Calculated properties

Task: estimate the DFT-LDA result for trigonal ZrTiSnSe6 (P3m1) (+0.5% [0001] uniaxial strain).
Answer: D(E) averaged from about 0.2 eV below to about 0.2 eV above EF 0.128 states/eV per atom

Q: What does DFT (r2SCAN) give for BaZn3Si (I4mm)?
A: The D(E) averaged from about 0.2 eV below to about 0.2 eV above EF is 0.377 states/eV per atom, the directionally averaged bare plasma frequency is 5.028 eV, the intraband plasma frequency ωp (E ∥ ab) is 5.146 eV, the Drude plasma energy ħω_p along the c axis is 4.783 eV, the bulk resistivity × MFP, directional mean is 14.78 10⁻¹⁶ Ω m² and the basal-plane ρλ is 13.58 10⁻¹⁶ Ω m².

Task: estimate the r2SCAN+SOC result for orthorhombic SrYPtGa (Amm2).
Answer: D(E) averaged from about 0.2 eV below to about 0.2 eV above EF 0.670 states/eV per atom and avg. Fermi velocity vF 3.298 10⁵ m/s

Task: estimate the DFT (PBEsol) result for SrGaSi (Pmmm).
Answer: D(E) averaged from about 0.2 eV below to about 0.2 eV above EF 0.387 states/eV per atom, G_Hill 44.31 GPa, VRH-averaged elastic modulus E 105.9 GPa, directionally averaged bare plasma frequency 3.936 eV, bulk resistivity × MFP, directional mean 19.87 10⁻¹⁶ Ω m² and Poisson's ratio νH in the Hill approximation 0.195